Formula  Symmetry  Method  Average volume per atom [Å3/atom]
Nb4Si  R-3, no. 148  r²SCAN  16.9
RuPd3P5  Pc  r2SCAN+rVV10  15.6
Cu2LaV2  I4/mmm, no. 139  r²SCAN  19.6
Ga2MoSi  P1, no. 1  r²SCAN  14.5